{"compound": "titanium disilicide (TiSi₂)", "space_group": "Fddd", "system": "C54 phase, b < a < c, uniaxial tension along [010], all other stress components relaxed", "method": "r²SCAN", "remark": "not checked against measurements", "engineering tensile strain at the peak stress [%]": 20}
{"compound": "the gas-phase dissociative ionization e⁻ + GeN → Ge⁺ + N + 2 e⁻", "system": "parent molecule: germanium mononitride", "method": "r2SCAN-D4//ωB97X-D3(BJ)", "remark": "not checked against measurements", "thermochemical threshold energy at 0 K [eV]": 11.45}
{"compound": "amorphous InGaZnO_x (In/Ga/Zn molar ratio 10/1/1)", "system": "O atom (bonded to 2 In and 1 Zn; 3.72 Å from the defect) at interstitial H (charge -1; as a hydroxyl; nearest metals Zn at 2.3 Å, Ga at 2.4 Å, In at 2.6 Å, In at 2.6 Å and In at 2.9 Å)", "method": "LAK on r2SCAN geometries", "remark": "such values missed their lab check; a learned potential made the glass; it may ionize in a larger cell; metals trap two of the electrons, and in HSE06 such forms are almost never as stable as charge +1; includes a lasting rearrangement of the glass", "quadrupole coupling C_Q of ¹⁷O [MHz]": 5.16}
{"compound": "wurtzite AlN", "space_group": "P63mc", "system": "vacancy of N next to interstitial H, charge +1, spin 1/2, about C1 symmetry", "method": "DD-PBE0 on HSE06 geometries", "remark": "this charge is never the stable one", "net spin on all the Al atoms [electrons]": 0.55, "net spin on all the H atoms [electrons]": 0.20, "net spin on all the N atoms [electrons]": 0.25}
{"compound": "bare Ge(100) in the p(2×2) buckled-dimer reconstruction", "system": "reaction Ge2H6 → GeH2(GeH3)* + H*, 1.28 nm² supercell", "method": "r2SCAN+rVV10", "remark": "not checked against measurements", "reaction energy (from the separated reactants to the adsorbed products) [eV]": -1.72}
{"compound": "Mo(110) with one threefold-site O atom per two top-layer Mo atoms (2×1 periodicity)", "system": "surface Mo atom (bonded to O and 10 Mo, and to 2 N of the adsorbate; 1.1 Å below the adsorbate-free surface's top heavy atom) beside intact adsorbed benzotriazole, adsorption density 0.89 nm⁻²", "method": "PBEsol ΔSCF on r2SCAN+rVV10 geometries", "remark": "its lab check passed, but had no case like this", "core-level Mo 3d5/2 binding energy (from the Fermi level, calibrated to one measured line) [eV]": 228.16, "core-level Mo 3d5/2 binding-energy shift (relative to the substrate's own line) [eV]": 0.26}
{"compound": "surface reaction Me-amd(ads) + NH₃(ads) → HMe-amd(ads) + NH₂(ads) on Rh(111)", "system": "HMe-amd: N,N'-dimethylacetamidine, Me-amd: N,N'-dimethylacetamidinate", "method": "rev-vdW-DF2", "remark": "this method missed its lab check", "activation barrier from the separately adsorbed reactants [eV]": 0.68}
{"compound": "neutral Cd atom interacting with a neutral Tl atom in vacuum", "system": "lowest-energy electronic solution found, classical scattering integral over the repulsive part of the pair potential, energy as ECM", "method": "scalar-relativistic LDA", "remark": "not checked against measurements", "momentum-transfer cross section (at 100 eV) [Å²]": 5.82, "momentum-transfer cross section (at 300 eV) [Å²]": 3.83, "momentum-transfer cross section (at 1000 eV) [Å²]": 2.20, "momentum-transfer cross section (at 3000 eV) [Å²]": 1.24}
{"compound": "I atom transfer from adsorbed AlI₃ to the Al-terminated Al₃Ti(110) surface, leaving AlI₂*", "method": "harmonic transition-state theory on r2SCAN+rVV10//rev-vdW-DF2", "remark": "the same calculation in rev-vdW-DF2 missed its lab check on barriers; it probably has a faster way to split", "log10 of the forward rate constant in s⁻¹ (200 °C)": 12.2, "log10 of the forward rate constant in s⁻¹ (300 °C)": 12.2, "log10 of the forward rate constant in s⁻¹ (400 °C)": 12.2, "log10 of the backward rate constant in s⁻¹ (300 °C, per site at unit coverages)": 11.6, "log10 of the reaction probability per collision from the gas (300 °C)": 0.0}
{"compound": "reaction of Si(OH)₃(OHf(OH)₃) with HF in water to yield SiF(OH)₃ and Hf(OH)₄", "system": "1 molar in pure water, molecules treated as undissociated, explicit solvent omitted", "method": "PBE0-D3(BJ)/SMD//B3LYP-D4", "remark": "checked against only a few measurements; the continuum hydrates HF too weakly", "Gibbs energy of reaction at 25 °C [kJ/mol]": -17.5}
{"compound": "an isolated pair of neutral Cr and Ge atoms", "system": "lowest electronic state found, head-on collision, by centre-of-mass energy", "method": "scalar-relativistic ωB97M-V", "remark": "not checked against measurements", "distance of closest approach (at 1000 eV) [Å]": 0.535, "distance of closest approach (at 3000 eV) [Å]": 0.3778}
{"compound": "rearranged model of F-containing a-SiO₂ with HF adsorbed at an areal density of 5.5 nm⁻²", "system": "1.45 nm² surface cell", "method": "rev-vdW-DF2//r2SCAN+rVV10", "remark": "a rebuilt layer, which a real surface needn't reach; one patch of a glass that a learned potential made", "shift of the vacuum level from the unmodified surface (against the potential deep in the slab) [eV]": -0.19}
{"compound": "HfO2/SiO2 on Si0.75Ge0.25(001) strained to Si", "system": "Si atom (bonded to 2 O at 1.62 to 1.63 Å, 1 Si at 2.33 Å and 1 Ge at 2.33 Å; 0.6 Å into the Si0.75Ge0.25 from the Si0.75Ge0.25/SiO2 interface at the channel's upper face) in a stack", "method": "HSE06 ΔSCF", "remark": "atoms' shifts narrowly missed their lab check; one small model of the interface; the alloy is an ordered stand-in; the frozen core made Si's shifts 12% too large in test molecules", "core-level Si 2p binding-energy shift (relative to the mean line inside the Si0.75Ge0.25) [eV]": 1.51}
{"compound": "melt-quenched amorphous InGaZnO₄ (quench rate 3 K/ps)", "system": "O atom (bonded to 2 In and 1 Ga; 2.90 Å from the defect) at an O vacancy holding one H (charge +1; as H on metal; the missing O was bonded to 2 In and 1 Zn; nearest metals Zn at 2.1 Å, In at 2.1 Å, In at 2.1 Å, Ga at 3.0 Å and Zn at 3.5 Å)", "method": "r²SCAN", "remark": "not checked against measurements; a learned potential made the glass; without the cell's charged background, about 0.2 eV higher per unit of positive charge; with the core hole its sign may differ", "initial-state O 1s binding-energy shift (relative to its element's mean in the defect-free film) [eV]": 0.17, "initial-state O 1s binding-energy shift (relative to the same atom without the defect) [eV]": 0.37}
{"compound": "amorphous Al2O3 on amorphous In3GaZn2O8", "system": "O atom (bonded to 1 Al at 1.76 Å, 1 Ga at 1.99 Å and 1 In at 2.26 Å; 2.7 Å from the defect's centre; 0.6 Å into the amorphous In3GaZn2O8 from the interface) at an O vacancy (charge 0; 2.8 Å into the amorphous In3GaZn2O8 from the interface) in a stack", "method": "HSE06 ΔSCF", "remark": "atoms' shifts narrowly missed their lab check; one small model of the interface; includes a wider rearrangement of the stack; not converged with the cell's size", "core-level O 1s binding-energy shift (relative to the same atom without the defect) [eV]": -0.18}
{"compound": "a-Al₂O₃/a-SiO₂ stack", "system": "O vacancy with added H (charge +3; 1.9 Å into the amorphous Al2O3 from the interface; nearest its centre are H at 0.0 Å, O at 1.0 Å and O at 1.9 Å) in a stack", "method": "PBEsol on HSE06 geometries", "remark": "atoms' shifts narrowly missed their lab check; one small model of the interface; includes a wider rearrangement of the stack; atoms move off their sites; the passivant doesn't stay bonded at the defect", "initial-state O 1s binding-energy shift caused by the defect (one atom 1.0 Å from the defect's centre) [eV]": 2.39, "initial-state O 1s binding-energy shift caused by the defect (one atom 1.9 Å from the defect's centre) [eV]": 1.20, "initial-state Si 2p binding-energy shift caused by the defect (one atom 2.3 Å from the defect's centre) [eV]": 2.20, "initial-state Al 2p binding-energy shift caused by the defect (one atom 2.6 Å from the defect's centre, the lower in value of 2 sorts there) [eV]": 0.77, "initial-state Al 2p binding-energy shift caused by the defect (one atom 2.6 Å from the defect's centre, the higher in value of 2 sorts there) [eV]": 0.87, "initial-state O 1s binding-energy shift caused by the defect (one atom 2.7 Å from the defect's centre) [eV]": 0.20}